Calculated properties

## Ba4SnC3 [C2/m]
DFT-r2SCAN results
enthalpy of formation: -0.36 eV/atom

## Fe3Ga3Ge4 [Im-3m]
DFT-r2SCAN results
enthalpy of formation: 0.07 eV/atom

## GaSnO2 [P-3]
r2SCAN+rVV10 results
enthalpy of formation: -1.60 eV/atom

## Nb4MnFeGe [P2/m]
DFT-r2SCAN results
enthalpy of formation: -0.20 eV/atom

## GeRuSiO6 [P2_1/c]
DFT-r2SCAN results
enthalpy of formation: -1.84 eV/atom

## Zn3GeO5 [Cc]
DFT-r2SCAN results
enthalpy of formation: -1.62 eV/atom

## Y2MnBBi [P4/mmm]
r2SCAN+rVV10 results
enthalpy of formation: -0.58 eV/atom

## LaMg3N3 [R-3m]
DFT-r2SCAN results
enthalpy of formation: -1.01 eV/atom

## Y2O3 [R-3], no spin
r2SCAN+U results
enthalpy of formation: -3.93 eV/atom
experiment: Y2O3 (Ia-3): formation enthalpy = -1905.3 kJ/mol (298 K)

## SrTcO3 [Cmc21]
DFT-r2SCAN results
enthalpy of formation: -2.41 eV/atom

## Mo5P3 [P6_3/mcm]
r2SCAN+rVV10 results
enthalpy of formation: -0.36 eV/atom

## Ba2GaO3 [P-31m]
DFT-r2SCAN results
enthalpy of formation: -2.40 eV/atom